ωB97M-V//ωB97X-D3(BJ) predicts that dissociative electron ionisation of an isolated FeI(CO)3 molecule into Fe(CO)3⁺, atomic iodine and 2 outgoing electrons (remark: not checked against measurements; far from the other functionals; a ground state's spin is unsure) has a minimum energy thermochemically required for the reaction at 0 K of 9.12 eV.

B2GP-PLYP-D3(BJ)//ωB97X-D3(BJ) gives the gas-phase dissociative electron attachment e⁻ + TaF5(NHMe2) → TaF4(NHMe2)⁻ (as loosely held pieces) + F (remark: not checked against measurements) a minimum energy thermochemically required for the reaction at 0 K of 5.41 eV.

PBE0-D3(BJ)//ωB97X-D3(BJ) gives the gas-phase dissociative ionization e⁻ + Zr(NMe2)(OH) → Zr(NMe2) + OH⁺ + 2 e⁻ (remark: not checked against measurements; a ground state's spin is unsure) a minimum energy thermochemically required for the reaction at 0 K of 18.40 eV.

ωB97M-V//ωB97X-D3(BJ) gives the gas-phase dissociative electron attachment e⁻ + FeCp(SiH3)(CO)2 → FeCp(CO)2⁻ + SiH3 (remark: not checked against measurements) a minimum energy thermochemically required for the reaction at 0 K of 1.47 eV.

r²SCAN-D4//ωB97X-D3(BJ) gives the gas-phase ion-pair formation e⁻ + WOF4(NHMe2) → WF4(NHMe2)⁺ + O⁻ + e⁻ (remark: not checked against measurements) a minimum energy thermochemically required for the reaction at 0 K of 13.06 eV.

PBE0-D3(BJ)//ωB97X-D3(BJ) predicts that the gas-phase dissociative ionization e⁻ + WCp(CO)2(NO) → WCp(CO)2 + NO⁺ + 2 e⁻ (remark: not checked against measurements; a ground state's spin is unsure) has a minimum energy thermochemically required for the reaction at 0 K of 13.71 eV.

B2GP-PLYP-D3(BJ)//ωB97X-D3(BJ) gives the gas-phase dissociative ionization e⁻ + InMe(OiPr) → In(OiPr)⁺ + CH3 + 2 e⁻ (remark: not checked against measurements) a minimum energy thermochemically required for the reaction at 0 K of 8.81 eV.

ωB97M-V//ωB97X-D3(BJ) predicts that the gas-phase dissociative ionization e⁻ + TaFCl → TaCl⁺ + F + 2 e⁻ (remark: not checked against measurements; a ground state's spin is unsure) has a minimum energy thermochemically required for the reaction at 0 K of 14.06 eV.

PBE0-D3(BJ)//ωB97X-D3(BJ) predicts that the gas-phase dissociative ionization e⁻ + PH2(SiMe3) → PH(SiMe3)⁺ (rearranged) + H + 2 e⁻ (remark: not checked against measurements) has a minimum energy thermochemically required for the reaction at 0 K of 10.47 eV.

ωB97M-V//ωB97X-D3(BJ) predicts that electron-attachment-induced OH loss from gas-phase Ta(OH)2 giving Ta(OH)⁻ (remark: not checked against measurements; a ground state's spin is unsure) has a minimum energy thermochemically required for the reaction at 0 K of 5.43 eV.

r²SCAN-D4//ωB97X-D3(BJ) predicts that the gas-phase dissociative ionization e⁻ + As(SiH3)2 → As(SiH3) + SiH3⁺ + 2 e⁻ (remark: not checked against measurements) has a minimum energy thermochemically required for the reaction at 0 K of 10.93 eV.

B2GP-PLYP-D3(BJ)//ωB97X-D3(BJ) predicts that the gas-phase dissociative electron attachment e⁻ + HfCl(OH)2 → HfCl(OH) + OH⁻ (remark: not checked against measurements; the spin-orbit correction may lower a closed shell slightly too much) has a minimum energy thermochemically required for the reaction at 0 K of 3.83 eV.